Calculated properties

| Compound | Case | Functional | Remark | Result |
|---|---|---|---|---|
| gaseous SiMe3(acac) | name: (acetylacetonato)trimethylsilane | ωB97M-V//ωB97X-D3(BJ) | - | C(2p) character of the hole left by vertical ionisation 65 %; O(2p) character of the hole left by vertical ionisation 30 %; r_rms (ionized orbital, vertical ionization) 1.8 Å |
| gaseous YMe3 | name: trimethylyttrium | ωB97M-V//ωB97X-D3(BJ) | - | C(2p) character of the hole left by vertical ionisation 76 %; Y(4d) character of the hole left by vertical ionisation 10 %; C(2s) character of the hole left by vertical ionisation 6 %; hole-orbital weight outside the occupied free-atom shells (vertical ionization) 4 %; r_rms (ionized orbital, vertical ionization) 2.1 Å |
| gaseous CH2=CHCN | name: acrylonitrile | ωB97M-V//ωB97X-D3(BJ) | - | C(2p) character of the hole left by vertical ionisation 72 %; N(2p) character of the hole left by vertical ionisation 26 %; r_rms (ionized orbital, vertical ionization) 1.8 Å |
| gaseous NiCpF | name: (cyclopentadienyl)fluoronickel | ωB97M-V//ωB97X-D3(BJ) | spin-contaminated | C(2p) character of the hole left by vertical ionisation 85 %; Ni(3d) character of the hole left by vertical ionisation 11 %; r_rms (ionized orbital, vertical ionization) 1.8 Å |
| gaseous IrCp(CO)2 | name: dicarbonyl(cyclopentadienyl)iridium | ωB97M-V//ωB97X-D3(BJ) | - | C(2p) character of the hole left by vertical ionisation 56 %; Ir(5d) character of the hole left by vertical ionisation 28 %; O(2p) character of the hole left by vertical ionisation 13 %; r_rms (ionized orbital, vertical ionization) 2.1 Å |
| gaseous GaMe2(vinyl) | name: dimethyl(vinyl)gallium | ωB97M-V//ωB97X-D3(BJ) | - | C(2p) character of the hole left by vertical ionisation 67 %; H(1s) character of the hole left by vertical ionisation 14 %; Ga(4p) character of the hole left by vertical ionisation 11 %; C(2s) character of the hole left by vertical ionisation 5 %; r_rms (ionized orbital, vertical ionization) 2.0 Å |
| gaseous GaMe2(CH2tBu) | name: dimethyl(neopentyl)gallium | ωB97M-V//ωB97X-D3(BJ) | - | C(2p) character of the hole left by vertical ionisation 76 %; Ga(4p) character of the hole left by vertical ionisation 10 %; H(1s) character of the hole left by vertical ionisation 7 %; C(2s) character of the hole left by vertical ionisation 4 %; r_rms (ionized orbital, vertical ionization) 2.1 Å |
| gaseous BMe2(OSiMe3) | name: dimethyl(trimethylsiloxy)borane | ωB97M-V//ωB97X-D3(BJ) | - | C(2p) character of the hole left by vertical ionisation 48 %; O(2p) character of the hole left by vertical ionisation 34 %; H(1s) character of the hole left by vertical ionisation 5 %; B(2p) character of the hole left by vertical ionisation 5 %; C(2s) character of the hole left by vertical ionisation 4 %; r_rms (ionized orbital, vertical ionization) 2.1 Å |
| gaseous In(CH2Ph)Cl2 | name: (benzyl)dichloroindium | ωB97M-V//ωB97X-D3(BJ) | - | C(2p) character of the hole left by vertical ionisation 85 %; Cl(3p) character of the hole left by vertical ionisation 5 %; In(5s) character of the hole left by vertical ionisation 4 %; r_rms (ionized orbital, vertical ionization) 2.4 Å |
| gaseous SnEt2Cl2 | name: dichlorodiethyltin | ωB97M-V//ωB97X-D3(BJ) | - | C(2p) character of the hole left by vertical ionisation 58 %; Cl(3p) character of the hole left by vertical ionisation 17 %; H(1s) character of the hole left by vertical ionisation 11 %; Sn(5p) character of the hole left by vertical ionisation 10 %; r_rms (ionized orbital, vertical ionization) 2.4 Å |
| gaseous Zn(CH2Ph)Cl | name: (benzyl)chlorozinc | ωB97M-V//ωB97X-D3(BJ) | - | C(2p) character of the hole left by vertical ionisation 89 %; Zn(4s) character of the hole left by vertical ionisation 5 %; r_rms (ionized orbital, vertical ionization) 2.2 Å |
| gaseous SiF3(OPh) | name: trifluoro(phenoxy)silane | ωB97M-V//ωB97X-D3(BJ) | - | C(2p) character of the hole left by vertical ionisation 84 %; O(2p) character of the hole left by vertical ionisation 12 %; r_rms (ionized orbital, vertical ionization) 1.9 Å |
| gaseous GaCpMe2 | name: (cyclopentadienyl)dimethylgallium | ωB97M-V//ωB97X-D3(BJ) | - | C(2p) character of the hole left by vertical ionisation 93 %; r_rms (ionized orbital, vertical ionization) 2.0 Å |
| gaseous Ca(allyl)2 | name: bis(allyl)calcium | ωB97M-V//ωB97X-D3(BJ) | - | C(2p) character of the hole left by vertical ionisation 93 %; hole-orbital weight outside the occupied free-atom shells (vertical ionization) 6 %; r_rms (ionized orbital, vertical ionization) 1.8 Å |
| gaseous In(acac) | name: (acetylacetonato)indium | ωB97M-V//ωB97X-D3(BJ) | - | C(2p) character of the hole left by vertical ionisation 61 %; O(2p) character of the hole left by vertical ionisation 33 %; r_rms (ionized orbital, vertical ionization) 1.7 Å |
| gaseous Sn(OH)(acac) | name: (acetylacetonato)(hydroxo)tin | ωB97M-V//ωB97X-D3(BJ) | - | C(2p) character of the hole left by vertical ionisation 59 %; O(2p) character of the hole left by vertical ionisation 35 %; r_rms (ionized orbital, vertical ionization) 1.8 Å |
| gaseous GeMe3(vinyl) | name: trimethyl(vinyl)germane | ωB97M-V//ωB97X-D3(BJ) | - | C(2p) character of the hole left by vertical ionisation 91 %; Ge(4p) character of the hole left by vertical ionisation 4 %; r_rms (ionized orbital, vertical ionization) 2.1 Å |
| gaseous GaMe3(CO) | name: carbonyltrimethylgallium | ωB97M-V//ωB97X-D3(BJ) | - | C(2p) character of the hole left by vertical ionisation 75 %; Ga(4p) character of the hole left by vertical ionisation 10 %; H(1s) character of the hole left by vertical ionisation 7 %; C(2s) character of the hole left by vertical ionisation 4 %; r_rms (ionized orbital, vertical ionization) 1.9 Å |
| gaseous SnMeF3 | name: trifluoro(methyl)tin | ωB97M-V//ωB97X-D3(BJ) | - | C(2p) character of the hole left by vertical ionisation 47 %; F(2p) character of the hole left by vertical ionisation 36 %; Sn(5p) character of the hole left by vertical ionisation 4 %; Sn(5s) character of the hole left by vertical ionisation 4 %; r_rms (ionized orbital, vertical ionization) 1.9 Å |
| gaseous CF3CH=CHF | name: (E)-1,3,3,3-tetrafluoropropene | ωB97M-V//ωB97X-D3(BJ) | - | C(2p) character of the hole left by vertical ionisation 76 %; F(2p) character of the hole left by vertical ionisation 19 %; hole-orbital weight outside the occupied free-atom shells (vertical ionization) 5 %; r_rms (ionized orbital, vertical ionization) 1.4 Å |
| gaseous ZnMe(CH2tBu) | name: methyl(neopentyl)zinc | ωB97M-V//ωB97X-D3(BJ) | - | C(2p) character of the hole left by vertical ionisation 86 %; C(2s) character of the hole left by vertical ionisation 6 %; hole-orbital weight outside the occupied free-atom shells (vertical ionization) 4 %; r_rms (ionized orbital, vertical ionization) 2.2 Å |
| gaseous PhNMe2 | name: N,N-dimethylaniline | ωB97M-V//ωB97X-D3(BJ) | - | C(2p) character of the hole left by vertical ionisation 54 %; N(2p) character of the hole left by vertical ionisation 37 %; H(1s) character of the hole left by vertical ionisation 8 %; r_rms (ionized orbital, vertical ionization) 2.2 Å |
| gaseous BH2(tBu) | name: (tert-butyl)borane | ωB97M-V//ωB97X-D3(BJ) | - | C(2p) character of the hole left by vertical ionisation 54 %; H(1s) character of the hole left by vertical ionisation 23 %; B(2p) character of the hole left by vertical ionisation 19 %; r_rms (ionized orbital, vertical ionization) 1.8 Å |
| gaseous Ga(allyl)3 | name: tris(allyl)gallium | ωB97M-V//ωB97X-D3(BJ) | - | C(2p) character of the hole left by vertical ionisation 86 %; Ga(4p) character of the hole left by vertical ionisation 7 %; r_rms (ionized orbital, vertical ionization) 2.7 Å |